* CaSn4Te5 (space group I4/mmm), (110) surface: r2SCAN+rVV10 surface energy γ 0.3 J/m²
* tetragonal zirconium dioxide: PBE0 high-frequency dielectric constant 4.71, lowest optical phonon frequency ω_opt(Γ) 108 cm⁻¹, highest optical phonon frequency for q → 0 including the nonanalytic term 758 cm⁻¹ [observed: electronic permittivity = 4.9 (tetragonal, average over directions)]
* Ba2 Cu1 O7 Si2 (space group P4̄2₁m, #113): r2SCAN+U density 4.59 g/cm3, energy above the lowest-energy combination of other phases 25 meV per atom
* half-Heusler NiZnSb: r2SCAN, with a core hole site-averaged nickel 2p3/2 XPS binding energy calculated with a core hole 852.68 eV, maximum Ni 2p3/2 BE difference between sites 0.00 eV
* Ag2 Ca3 Ge1 (space group P3̄m1, #164): DFT-r2SCAN density 4.66 g/cm3, energy above the lowest-energy combination of other phases 49 meV per atom, cohesive energy 3.10 eV/atom, electronic DOS g(E_F) 0.33 per eV per atom
* rhombohedral double perovskite lanthanum nickel manganite: DFT-HSE06 highest zone-centre vibrational wavenumber from HSE06, excluding the LO shift 699 cm⁻¹, HSE06 integrated intensity of the strongest infrared band 2539 km/mol per formula unit, HSE06 total integrated infrared absorption intensity per unit volume 84.58 km/mol per Å³, HSE06-calculated ratio of the strongest infrared line's strength to the summed strength of all lines 26 %, frequency ω of the mode with the highest IR intensity at the HSE06 level 429 cm⁻¹
* Hf2Se3S3 (space group Pm): DD-r2SCANH with spin-orbit coupling theoretical energy gap 1.4 eV
* monoclinic nitrogen tetroxide, (111) face: r2SCAN+rVV10 surface energy γ 0.1 J/m²
* Ga4 Hg1 Sb4 Te1 (space group R3m, #160): r2SCAN+rVV10 density 6.15 g/cm3, energy above the lowest-energy combination of other phases 15 meV per atom, cohesive energy 2.85 eV/atom
* ZrGeO4 (space group I41/a): r2SCAN with independent particles and HSE06's gap, at long wavelengths long-wavelength birefringence in the independent-particle approximation 0.047, index of refraction n(λ → ∞) at the independent-particle level 2.03
* Al1 Ga3 Sb4 (space group P4̄3m, #215), start: HSE06, carriers: holes: G0W0@HSE06, with spin-orbit coupling where it matters, at 300 K DOS mass of holes m_dh from G0W0 quasiparticle bands 0.50 m0
* SrS₂ (strontium disulfide) (space group I4/mcm, #140): DFT-r2SCAN average volume per atom 24 Å^3/atom